Calculated properties

P-4m2 Si3Ge doped with 1.5×10²¹ cm⁻³ As (12.5% of the Ge sites), long-range-ordered alloy, regularly spaced neutral dopants, constrained to the pristine r2SCAN cell, no SO coupling by LAK on r2SCAN geometries (remark: not checked against measurements; the sampled k-points may miss some valleys) => E_F − E_C 0.560 eV
reaction of Mo(PF3)6(g) with 2 SiHCl3(g) and 2 H2(g) to give MoSi2(s), 6 PF3(g) and 6 HCl(g) by ωB97M-V with measured sublimation enthalpies and rev-vdW-DF2's formation energy of the solid (remark: this method missed its lab check) => 298 K reaction enthalpy 5.39 eV
elementary step acac* + N2H4* -> Hacac* + NH2NH* on the Ru(0001) surface, Hacac: acetylacetone (enol), acac: acetylacetonate by rev-vdW-DF2 (remark: close to its periodic image, so may depend on the cell's size) => length of the breaking N-H bond in the transition state 1.43 Å, d_TS(O-H), forming bond 1.16 Å, TS imaginary mode frequency with a frozen slab (absolute value) 726 cm⁻¹, Bader charge on the adsorbate in the transition state (net) -1.05 e, ZPE correction to E_a,fwd -0.13 eV
amorphous-phase InGaZnO4, O atom (neighbours Zn at 1.89 Å (which has 4 O), Zn at 2.03 Å (4 O), Zn at 2.04 Å (3 O), In at 2.45 Å (6 O); 2.59 Å from the defect) at an O vacancy (charge 0; the missing O was bonded to 1 In and 3 Zn; nearest metals Zn at 1.6 Å, Zn at 1.8 Å, In at 1.9 Å, Zn at 2.5 Å and Ga at 3.3 Å) by DFT (r2SCAN) (remark: not checked against measurements; a learned potential made the glass; with the core hole its sign may differ) => initial-state O 1s core-level binding energy shift relative to the O average in the defect-free film 0.05 eV, defect-induced initial-state shift in the O 1s binding energy of the same atom 0.55 eV